## short-circuited Rh(111)/wurtzite Al0.86Sc0.14N(0001)/Rh(111) capacitor, single-domain film of 8 cation layers, minority cations ordered in zigzag chains, sharp interfaces, fcc Rh electrodes strained to the film lattice
r2SCAN+rVV10 results
remark: not checked against measurements
internal electric field along the film normal (positive along the polarization): 0.5 MV/cm

## hexagonal wurtzite Al0.67Sc0.33N(0001) slab between the Ti-terminated (111) surfaces of two TiN electrodes shorted together, 8 cation planes thick, ordered alloy with zigzag chains of the rarer cation, rock-salt TiN strained to fit the film, abrupt single-domain model, with 1/3 H added for each outermost cation at its top interface, polarized toward the top interface
TASK on r2SCAN+rVV10 geometries results
remark: not checked against measurements; the electrode is strained by up to 5.6%
internal electric field along the film normal (positive along the polarization): 4.7 MV/cm

## a shorted capacitor of polar (Pca21) HfO2 (111) between Ru(0001) electrodes, 6 cation planes thick, hcp Ru strained to fit the film, abrupt single-domain model, polarization counted from cubic fluorite, with 1/2 N added for each outermost cation at its top interface, polarized toward the top interface
TASK on r2SCAN+rVV10 geometries results
remark: not checked against measurements
internal electric field along the film normal (positive along the polarization): 2.6 MV/cm

## ferroelectric o-phase (Pca21) Hf0.5Zr0.5O2 (001) layer between two grounded B-terminated TiB2 (0001) contacts, single-domain ordered-alloy film of 8 cation layers, abrupt interfaces, AlB2-type TiB2 coherently strained to the film, cubic fluorite as the polarization reference
RPBE on r2SCAN+rVV10 geometries results
remark: not checked against measurements
internal electric field along the film normal (positive along the polarization): 5.6 MV/cm

## a shorted capacitor of polar (Pca21) Hf0.5Zr0.5O2 (111) between Ir(111) electrodes, 6 cation planes thick, ordered alloy, fcc Ir strained to fit the film, abrupt single-domain model, polarization counted from cubic fluorite, with 1 O removed for each outermost cation at its top interface, polarized away from the top interface
r2SCAN+rVV10 results
remark: not checked against measurements
internal electric field along the film normal (positive along the polarization): 3.9 MV/cm

## W/o-Hf0.5Zr0.5O2/W stack in short circuit ((001)-oriented Pca2_1 film, (110)-oriented metal), 8 cation planes thick, ordered alloy, bcc W strained to fit the film, single domain, polarization counted from cubic fluorite, with Ga in place of all the outermost cations and 1/2 O removed for each outermost cation at its top interface, polarized away from the top interface
PBEsol on r2SCAN+rVV10 geometries results
remark: not checked against measurements; an interface reacted
internal electric field along the film normal (positive along the polarization): -4.7 MV/cm

## a shorted capacitor of tetragonal (P4mm) PbZr0.5Ti0.5O3 (001) between Co-ended CoAl(001) electrodes, 17 cation planes thick, ending in (Zr,Ti)O2, ordered alloy, CsCl-type CoAl strained to fit the film, abrupt single-domain model
LDA on r2SCAN+rVV10 geometries results
remark: not checked against measurements; sensitive to spin; a band edge is near the Fermi level in r2SCAN+rVV10, so carriers may spill into the film
internal electric field along the film normal (positive along the polarization): -3.3 MV/cm

## Re/o-ZrO2/Re stack in short circuit ((001)-oriented Pca2_1 film, (0001)-oriented metal), 8 cation layers, hexagonal close-packed Re strained into lattice match with the film, sharp-interface monodomain model, P relative to Fm-3m fluorite
LDA on r2SCAN+rVV10 geometries results
remark: not checked against measurements; the electrode is strained by up to 6.0%
internal electric field along the film normal (positive along the polarization): 4.6 MV/cm

## Au/o-Hf0.5Zr0.5O2/Au stack in short circuit ((001)-oriented Pca2_1 film, (111)-oriented metal), 8 cation planes in the ordered alloy film, lattice mismatch taken up by straining the fcc gold, sharp-interface monodomain model, polarization relative to the cubic fluorite parent
LDA on r2SCAN+rVV10 geometries results
remark: not checked against measurements; an electrode reconstructed
internal electric field along the film normal (positive along the polarization): 0.5 MV/cm

## a shorted capacitor of polar (Pca21) Hf0.5Zr0.5O2 (001) between RuAl(110) electrodes, 8 cation planes thick, ordered alloy, CsCl-type RuAl strained to fit the film, abrupt single-domain model, polarization counted from cubic fluorite, with 1/2 O removed for each outermost cation at its top interface, polarized away from the top interface
RPBE on r2SCAN+rVV10 geometries results
remark: not checked against measurements
internal electric field along the film normal (positive along the polarization): 2.1 MV/cm

## shorted metal/ferroelectric/metal capacitor with a tetragonal PbTiO3 (001) film (space group P4mm) between a SrO-ended SrRuO3(001) bottom contact and a Pd(001) top contact, 17 cation planes terminated by TiO2, cubic perovskite SrRuO3 and fcc Pd electrodes strained to the film, abrupt, single domain, P pointing away from the top electrode
PBEsol on r2SCAN+rVV10 geometries results
remark: not checked against measurements; carriers spilled into the film in r2SCAN+rVV10, so barriers and fields reflect a pinned band edge, not the interface
internal electric field along the film normal (positive along the polarization): -3.5 MV/cm

## ferroelectric o-phase (Pca21) Hf0.5Zr0.5O2 (001) layer between two grounded N-terminated TiN (111) contacts, film of 8 cation layers, ordered alloy, rock-salt TiN strained to the film lattice, abrupt monodomain model, polarization zero in cubic fluorite, O deficit of 1/2 per outermost cation at the top interface, polarization pointing toward the top interface
r2SCAN+rVV10 results
remark: not checked against measurements; an electrode reconstructed
internal electric field along the film normal (positive along the polarization): 0.9 MV/cm

## (001)-oriented ferroelectric KNbO3 film (P4mm) sandwiched between short-circuited rhodium-terminated RhAl(001) electrodes, 16 cation planes thick, ending in NbO2 below and KO above, CsCl-type RhAl strained to fit the film, abrupt single-domain model, polarized toward the top interface, reached by spontaneous reversal from the opposite polarity
r2SCAN+rVV10 results
remark: not checked against measurements; the electrode is strained by up to 5.6%; sensitive to the k-mesh; carriers spilled into the film in r2SCAN+rVV10, so barriers and fields reflect a pinned band edge, not the interface
internal electric field along the film normal (positive along the polarization): -0.7 MV/cm

## FE Hf0.5Zr0.5O2(111) (Pca2_1) between (111)-oriented rhodium plates with no voltage across them, 6 cation planes thick, ordered alloy, fcc Rh strained to fit the film, abrupt single-domain model, polarization counted from cubic fluorite, with 1/2 H added for each outermost cation at its top interface, polarized away from the top interface
PBEsol on r2SCAN+rVV10 geometries results
remark: not checked against measurements
internal electric field along the film normal (positive along the polarization): 0.2 MV/cm

## short-circuited Pt(111)/wurtzite Al0.67Sc0.33N(0001)/Pt(111) capacitor, 8 cation planes thick, ordered alloy with zigzag chains of the rarer cation, fcc Pt strained to fit the film, single domain, with 1/3 F added for each outermost cation at its top interface, polarized away from the top interface
PBEsol on r2SCAN+rVV10 geometries results
remark: not checked against measurements; an interface reacted
internal electric field along the film normal (positive along the polarization): 0.6 MV/cm

## a shorted capacitor of tetragonal (P4mm) BaTiO3 (001) between Pt(001) electrodes, 17 cation planes thick, ending in TiO2, fcc Pt strained to fit the film, abrupt single-domain model, with Al in place of all the outermost cations at its top interface, polarized toward the top interface, reached by spontaneous reversal from the opposite polarity
PBEsol on r2SCAN+rVV10 geometries results
remark: not checked against measurements; carriers spilled into the film in r2SCAN+rVV10, so barriers and fields reflect a pinned band edge, not the interface
internal electric field along the film normal (positive along the polarization): -1.4 MV/cm